Relaxed structures from a DFT study of Cd on B's site at the As core of the 30° Shockley partial in BAs (F-43m)

They can include metastable forms and reference structures, such as a clean host or a free molecule. Learned potentials proposed many of the starting structures, and made any amorphous part.

The defect in the dipole's cell (As288B287Cd, charge -1), relaxed in r2SCAN:
576
Lattice="18.0959 -16.6167 0.8433 17.1672 16.6167 -0.6945 0 0 13.5337" pbc="T T T"
As 10.553 7.953 -0.265
B 12.529 8.637 -0.166
B 24.258 8.637 -0.211
B 14.617 3.101 -0.067
As 14.534 5.175 -0.11
As 20.4 5.179 -0.09
B 16.487 5.866 -0.089
B 22.338 5.877 -0.136
As 16.466 7.936 -0.103
As 22.319 7.937 -0.147
B 18.42 8.622 -0.1
As 12.545 10.721 -0.147
As 18.422 10.691 -0.078
B 14.522 11.399 -0.085
B 20.371 11.375 -0.098
As 18.517 2.413 -0.015
B 20.449 3.111 -0.043
As 20.39 13.44 -0.047
As 14.569 13.474 -0.018
B 16.543 14.167 0.005
As 10.923 -0.435 0.15
As 16.67 -0.354 0.094
B 12.808 0.326 0.085
B 18.598 0.341 0.071
B 10.96 -2.506 0.247
B 22.655 -2.402 0.224
B 9.052 -5.303 0.403
As 9.057 -3.283 0.399
As 26.686 -3.01 0.42
As 7.091 -5.938 0.498
B 26.681 -5.12 0.468
B 5.159 -2.5 0.592
As 5.185 -0.415 0.709
B 28.707 -2.37 0.773
B 3.316 0.345 0.805
As 3.47 2.44 0.949
As 34.766 -0.356 0.966
B 32.851 0.353 1.015
B 5.43 3.114 1.008
As 5.582 5.198 1.143
As 28.851 -0.292 1.154
As 9.781 2.291 1.31
B 29.111 3.186 1.294
As 29.137 5.234 1.322
B 7.566 5.933 1.293
B 25.252 5.914 1.444
B 9.567 8.678 1.387
As 27.179 2.524 1.487
B 11.661 3.087 1.538
As 11.563 5.174 1.501
As 23.322 5.195 1.542
As 13.52 7.949 1.543
As 25.24 7.96 1.451
As 21.438 2.423 1.649
B 23.361 3.13 1.584
As 17.473 5.174 1.614
B 13.53 5.867 1.56
B 19.418 5.865 1.601
As 19.396 7.932 1.588
B 15.485 8.631 1.583
B 21.343 8.621 1.557
As 15.495 10.707 1.608
As 21.341 10.682 1.575
B 17.457 11.393 1.625
As 8.077 -0.541 1.735
B 21.534 0.352 1.731
As 15.588 2.41 1.667
B 17.528 3.103 1.665
As 17.496 13.467 1.685
B 19.453 14.159 1.675
As 15.781 -14.173 1.85
B 17.735 -13.475 1.836
As 13.755 -0.365 1.812
As 19.604 -0.348 1.765
As 25.397 -0.291 1.754
B 9.928 0.282 1.78
B 15.685 0.339 1.776
As 17.791 -11.403 1.901
B 19.753 -10.712 1.916
As 19.776 -8.637 1.945
B 15.866 -7.946 1.945
As 15.853 -5.879 1.935
B 17.799 -5.185 1.923
As 17.756 -3.115 1.877
B 13.845 -2.437 1.892
B 19.699 -2.42 1.872
B 13.912 -10.7 1.956
As 13.92 -8.639 1.976
B 21.74 -7.946 1.987
As 21.736 -5.867 1.972
B 11.951 -5.218 1.994
B 23.697 -5.163 2.033
As 11.921 -3.154 1.954
As 23.665 -3.086 1.966
B 25.619 -2.353 2.022
As 25.675 -8.612 2.108
B 10.023 -7.98 2.079
As 10.017 -5.931 2.087
B 8.068 -2.555 2.076
As 27.678 -5.843 2.205
B 6.118 -5.253 2.212
As 6.126 -3.201 2.245
B 27.166 0.572 2.173
B 29.667 -5.185 2.376
As 29.705 -3.107 2.449
B 6.237 0.256 2.366
B 31.709 -2.437 2.525
As 2.374 -0.362 2.495
B 0.457 0.349 2.546
As 31.9 -0.353 2.693
As 6.217 2.283 2.667
B 30.024 0.351 2.774
As 30.076 2.454 2.926
As 8.576 5.402 3.035
B 28.167 5.923 3.035
B 26.206 3.289 3.139
As 26.207 5.291 3.132
B 10.575 5.925 3.148
As 10.585 7.997 3.12
B 22.344 5.875 3.246
As 22.322 7.937 3.236
B 24.267 8.628 3.171
B 12.546 8.671 3.22
As 12.555 10.743 3.241
As 12.631 2.397 3.321
As 24.326 2.46 3.28
Cd 8.484 2.958 3.256
B 14.582 3.098 3.335
B 20.455 3.109 3.339
As 14.525 5.173 3.274
As 20.405 5.178 3.292
B 16.482 5.863 3.295
As 16.465 7.936 3.28
B 18.42 8.624 3.284
As 18.426 10.695 3.305
B 14.526 11.412 3.303
B 20.379 11.381 3.285
As 20.411 13.451 3.339
B 24.361 0.371 3.392
As 18.522 2.414 3.367
As 14.567 13.482 3.373
B 16.538 14.171 3.396
As 18.685 -14.176 3.518
B 20.655 -13.481 3.537
As 16.687 -0.353 3.473
As 22.477 -0.333 3.461
B 12.75 0.326 3.492
B 18.619 0.343 3.45
B 14.841 -13.465 3.571
As 14.877 -11.397 3.626
As 20.724 -11.406 3.608
B 16.826 -10.708 3.606
As 16.842 -8.637 3.631
B 18.795 -7.946 3.634
As 18.785 -5.875 3.624
B 14.872 -5.193 3.628
B 20.739 -5.183 3.645
As 14.832 -3.125 3.585
As 20.695 -3.111 3.59
B 10.934 -2.463 3.647
B 16.767 -2.424 3.557
B 22.641 -2.401 3.612
As 10.817 -0.399 3.569
B 22.7 -10.719 3.668
As 11.005 -8.651 3.745
As 22.729 -8.635 3.695
B 12.946 -7.954 3.681
As 12.935 -5.895 3.673
B 24.701 -7.935 3.794
As 24.708 -5.843 3.761
B 9.028 -5.234 3.791
As 9.016 -3.165 3.788
As 26.701 -3.027 3.799
As 7.09 -5.932 3.881
B 26.688 -5.13 3.852
B 5.199 -2.494 3.994
B 27.228 0.568 3.997
B 28.735 -2.388 4.136
As 5.322 -0.415 4.098
B 3.397 0.339 4.185
As 34.743 -0.354 4.378
As 28.984 -0.316 4.415
B 32.822 0.352 4.429
As 3.498 2.429 4.404
B 5.473 3.087 4.439
As 5.596 5.186 4.516
B 29.13 3.194 4.644
As 27.211 2.516 4.716
As 29.143 5.238 4.695
B 7.57 5.933 4.709
B 9.566 8.677 4.779
As 11.562 5.163 4.887
As 23.32 5.197 4.934
B 13.528 5.862 4.947
B 25.25 5.916 4.856
As 13.52 7.946 4.926
As 25.239 7.963 4.853
B 21.342 8.619 4.94
As 25.524 -0.277 5.013
As 21.433 2.423 5.041
B 11.69 3.068 5.028
B 17.531 3.104 5.046
B 23.355 3.132 4.975
As 17.474 5.175 4.995
B 19.419 5.865 4.983
As 19.396 7.932 4.971
B 15.485 8.629 4.969
As 15.497 10.704 4.991
As 21.339 10.679 4.96
B 17.46 11.391 5.008
B 15.697 0.339 5.148
B 21.515 0.352 5.14
As 15.591 2.411 5.052
As 17.5 13.465 5.066
B 19.458 14.158 5.055
As 15.775 -14.173 5.243
B 17.732 -13.474 5.231
As 13.774 -0.366 5.178
As 19.593 -0.348 5.168
As 9.825 2.234 5.151
As 17.79 -11.402 5.288
B 13.916 -10.697 5.336
B 19.753 -10.711 5.303
As 19.778 -8.635 5.33
B 15.867 -7.945 5.329
As 15.853 -5.879 5.32
B 17.798 -5.185 5.308
As 11.924 -3.153 5.333
As 17.754 -3.115 5.262
As 23.679 -3.074 5.344
B 13.848 -2.438 5.271
B 19.696 -2.42 5.259
B 9.884 0.221 5.347
As 13.922 -8.637 5.359
B 21.743 -7.943 5.372
As 10.019 -5.933 5.449
As 21.74 -5.864 5.356
B 11.952 -5.217 5.371
B 23.704 -5.156 5.418
B 25.645 -2.34 5.386
As 25.675 -8.613 5.55
B 10.024 -7.981 5.45
As 27.675 -5.842 5.598
B 6.116 -5.263 5.603
B 8.051 -2.565 5.554
As 6.121 -3.216 5.652
B 29.66 -5.179 5.767
As 29.693 -3.097 5.847
B 6.246 0.329 5.835
B 31.69 -2.43 5.918
As 8.055 -0.564 5.929
As 2.402 -0.364 5.861
B 0.486 0.35 5.915
As 31.801 -0.34 6.109
As 6.542 2.392 6.134
B 29.852 0.385 6.197
As 30.025 2.466 6.316
As 8.587 5.136 6.435
B 28.172 5.91 6.416
B 26.267 3.118 6.51
As 26.241 5.2 6.508
B 10.56 5.855 6.54
As 10.555 7.954 6.502
B 8.623 3.012 6.564
B 22.338 5.876 6.63
As 22.319 7.937 6.62
B 12.531 8.638 6.601
B 24.259 8.636 6.556
As 12.546 10.722 6.621
B 24.512 0.384 6.74
As 12.699 2.402 6.731
As 24.349 2.443 6.654
B 14.625 3.103 6.743
B 20.449 3.111 6.723
As 14.537 5.177 6.661
As 20.4 5.179 6.676
B 16.49 5.867 6.68
As 16.468 7.939 6.665
B 18.423 8.625 6.668
As 18.426 10.696 6.69
B 14.522 11.399 6.682
B 20.378 11.382 6.67
As 14.569 13.474 6.749
As 20.402 13.453 6.724
As 22.559 -0.333 6.822
B 18.599 0.341 6.839
As 18.517 2.413 6.753
B 16.542 14.166 6.773
As 18.683 -14.176 6.911
B 20.64 -13.479 6.937
B 16.762 -2.426 6.942
As 16.671 -0.354 6.862
B 12.826 0.321 6.87
B 14.817 -13.472 6.959
As 14.868 -11.401 7.011
As 20.728 -11.405 6.993
B 16.822 -10.71 6.991
B 22.711 -10.729 7.047
As 16.841 -8.638 7.015
B 18.796 -7.946 7.018
As 18.787 -5.874 7.007
B 14.868 -5.193 7.012
B 20.742 -5.18 7.028
As 14.828 -3.125 6.97
As 20.703 -3.106 6.971
B 22.655 -2.402 6.992
As 10.948 -0.446 6.976
As 10.998 -8.651 7.128
As 22.731 -8.637 7.08
B 12.943 -7.957 7.063
As 12.929 -5.896 7.058
B 10.965 -2.508 7.055
B 24.695 -7.912 7.194
As 24.702 -5.83 7.156
B 9.055 -5.307 7.172
B 26.681 -5.121 7.24
As 9.061 -3.289 7.172
As 26.686 -3.011 7.19
As 7.093 -5.94 7.266
B 5.177 -2.476 7.372
B 28.706 -2.37 7.541
As 5.229 -0.371 7.496
B 3.341 0.35 7.585
As 34.765 -0.357 7.736
B 32.85 0.353 7.784
As 3.539 2.434 7.762
B 5.555 3.106 7.826
As 28.85 -0.293 7.921
As 5.598 5.187 7.91
B 29.107 3.186 8.06
As 29.136 5.233 8.088
B 7.587 5.853 8.078
B 25.252 5.912 8.21
As 25.241 7.958 8.217
B 9.566 8.664 8.158
As 9.655 2.366 8.323
As 27.177 2.524 8.253
B 23.363 3.129 8.35
As 11.57 5.169 8.269
As 23.323 5.195 8.308
B 13.535 5.865 8.331
As 13.518 7.945 8.31
B 21.345 8.621 8.324
As 21.343 10.682 8.342
As 15.607 2.411 8.448
As 21.44 2.424 8.414
B 11.626 3.088 8.352
B 17.541 3.104 8.439
As 17.477 5.175 8.382
B 19.422 5.866 8.369
As 19.399 7.933 8.355
B 15.484 8.63 8.352
As 15.494 10.705 8.375
B 17.457 11.392 8.392
B 19.454 14.16 8.441
As 8.099 -0.569 8.516
As 19.606 -0.348 8.531
As 25.396 -0.29 8.521
B 21.535 0.353 8.497
As 17.496 13.466 8.452
As 15.776 -14.173 8.622
B 17.728 -13.474 8.613
As 17.757 -3.116 8.642
B 19.7 -2.419 8.638
As 13.769 -0.369 8.589
B 9.916 0.3 8.598
B 15.696 0.338 8.551
As 17.791 -11.402 8.671
B 13.911 -10.701 8.722
B 19.755 -10.71 8.686
As 13.92 -8.641 8.741
As 19.776 -8.636 8.714
B 15.865 -7.947 8.711
As 15.854 -5.88 8.702
As 21.737 -5.868 8.741
B 17.799 -5.185 8.689
As 11.93 -3.17 8.736
As 23.664 -3.081 8.737
B 13.85 -2.442 8.665
B 10.024 -7.983 8.846
B 21.741 -7.948 8.756
B 11.956 -5.228 8.768
B 23.695 -5.156 8.808
B 25.618 -2.352 8.79
As 25.693 -8.656 8.904
As 10.019 -5.936 8.856
B 8.073 -2.575 8.851
B 27.165 0.573 8.94
As 27.676 -5.852 8.975
B 6.119 -5.256 8.98
As 6.13 -3.204 9.016
B 29.663 -5.191 9.144
As 29.703 -3.112 9.217
B 6.343 0.315 9.168
B 31.705 -2.44 9.292
As 2.379 -0.362 9.26
B 0.459 0.348 9.311
As 31.896 -0.355 9.459
B 30.021 0.351 9.541
As 6.554 2.385 9.522
As 30.07 2.454 9.692
As 8.578 5.137 9.827
B 28.167 5.921 9.802
B 8.585 3.024 9.887
B 26.206 3.288 9.906
As 26.206 5.291 9.899
B 10.556 5.852 9.923
As 10.552 7.952 9.886
B 24.268 8.625 9.938
As 24.326 2.461 10.047
As 14.53 5.174 10.043
B 22.346 5.875 10.013
As 16.466 7.937 10.047
As 22.323 7.936 10.003
B 12.528 8.637 9.986
As 12.541 10.723 10.007
As 12.634 2.399 10.089
As 18.536 2.414 10.135
B 14.59 3.1 10.106
B 20.464 3.109 10.106
As 20.408 5.178 10.059
B 16.487 5.864 10.063
B 18.421 8.625 10.051
As 18.427 10.696 10.072
B 14.518 11.399 10.07
B 20.382 11.384 10.051
As 14.56 13.474 10.138
As 20.414 13.456 10.102
As 16.695 -0.356 10.243
As 22.476 -0.33 10.229
B 18.625 0.342 10.218
B 24.361 0.372 10.159
B 16.533 14.166 10.16
As 18.691 -14.177 10.284
B 14.832 -13.464 10.337
B 20.671 -13.48 10.305
B 16.772 -2.427 10.324
As 10.815 -0.404 10.341
B 12.75 0.327 10.262
As 14.874 -11.397 10.393
As 20.73 -11.405 10.375
B 16.824 -10.705 10.371
B 22.711 -10.726 10.436
As 16.84 -8.636 10.397
B 12.949 -7.962 10.447
B 18.793 -7.944 10.4
As 12.94 -5.907 10.441
As 18.784 -5.873 10.39
B 14.875 -5.196 10.396
B 20.737 -5.181 10.411
As 14.839 -3.129 10.354
As 20.695 -3.11 10.356
B 10.935 -2.472 10.419
B 22.639 -2.396 10.379
As 11.005 -8.654 10.512
As 22.732 -8.64 10.462
As 24.71 -5.849 10.528
B 24.706 -7.949 10.561
As 7.091 -5.937 10.648
B 9.03 -5.242 10.56
B 26.687 -5.133 10.618
As 9.017 -3.175 10.562
As 26.7 -3.028 10.566
B 5.204 -2.482 10.751
B 27.226 0.568 10.764
B 28.733 -2.39 10.903
As 5.336 -0.394 10.857
B 3.404 0.339 10.94
As 34.738 -0.357 11.139
As 3.544 2.428 11.137
As 28.983 -0.317 11.182
B 32.818 0.351 11.192
B 5.552 3.099 11.209
As 5.597 5.186 11.296
B 29.128 3.194 11.412
As 27.21 2.515 11.484
As 29.142 5.238 11.463
B 7.583 5.856 11.471
B 9.564 8.665 11.543
As 9.618 2.355 11.645
B 25.25 5.916 11.623
As 25.24 7.961 11.621
B 11.605 3.08 11.728
B 23.357 3.132 11.744
As 11.561 5.164 11.653
As 23.32 5.197 11.702
B 13.53 5.86 11.713
B 19.421 5.865 11.75
As 13.516 7.94 11.693
As 19.397 7.931 11.737
B 15.483 8.626 11.734
B 21.342 8.618 11.706
As 21.338 10.678 11.726
As 25.524 -0.276 11.779
As 15.607 2.411 11.809
As 21.436 2.424 11.809
B 17.542 3.104 11.807
As 17.477 5.174 11.762
As 15.494 10.701 11.757
B 17.457 11.389 11.773
As 17.497 13.462 11.83
B 19.454 14.156 11.817
As 13.776 -0.367 11.944
As 19.595 -0.348 11.936
B 15.7 0.338 11.912
B 21.516 0.353 11.909
As 15.768 -14.174 12.003
B 17.72 -13.473 11.985
As 17.756 -3.116 12.03
B 13.851 -2.44 12.035
B 19.697 -2.42 12.027
B 9.803 0.292 12.027
As 17.788 -11.401 12.051
B 13.915 -10.698 12.104
B 19.751 -10.707 12.065
As 13.922 -8.64 12.127
As 19.775 -8.632 12.094
B 15.866 -7.946 12.096
B 21.741 -7.942 12.135
As 15.854 -5.88 12.088
As 21.739 -5.862 12.12
B 11.956 -5.228 12.132
B 17.798 -5.185 12.075
As 11.93 -3.168 12.092
As 23.677 -3.071 12.107
B 10.024 -7.983 12.218
As 10.02 -5.937 12.218
B 23.702 -5.151 12.177
B 25.644 -2.339 12.151
As 25.691 -8.655 12.288
B 8.044 -2.565 12.318
As 27.673 -5.849 12.361
B 6.114 -5.265 12.365
As 6.115 -3.219 12.411
B 29.657 -5.185 12.533
As 29.691 -3.101 12.612
As 2.393 -0.366 12.616
B 6.218 0.322 12.61
B 31.688 -2.433 12.684
As 8.03 -0.558 12.688
B 0.48 0.349 12.67
As 31.801 -0.341 12.874
As 6.51 2.389 12.92
B 29.852 0.385 12.963
As 30.026 2.466 13.082
B 8.58 3.024 13.224
As 8.571 5.143 13.217
B 28.173 5.91 13.184
B 26.268 3.118 13.278
As 26.241 5.201 13.276
B 10.553 5.854 13.306
As 12.682 2.405 13.448
As 24.349 2.443 13.422
B 24.512 0.384 13.507
As 18.677 -14.175 13.648
As 22.56 -0.333 13.589
B 14.817 -13.472 13.724
B 20.628 -13.476 13.658
As 14.828 -3.125 13.736
As 20.703 -3.106 13.738
B 16.762 -2.426 13.708
As 14.868 -11.401 13.778
As 20.723 -11.402 13.75
B 16.821 -10.71 13.756
B 22.704 -10.72 13.817
As 16.84 -8.638 13.781
As 22.728 -8.632 13.84
B 12.943 -7.958 13.831
B 18.795 -7.946 13.784
As 12.929 -5.897 13.824
As 18.787 -5.874 13.774
B 14.868 -5.194 13.779
B 20.742 -5.18 13.794
As 10.999 -8.652 13.896
B 24.695 -7.915 13.929
As 24.702 -5.831 13.901
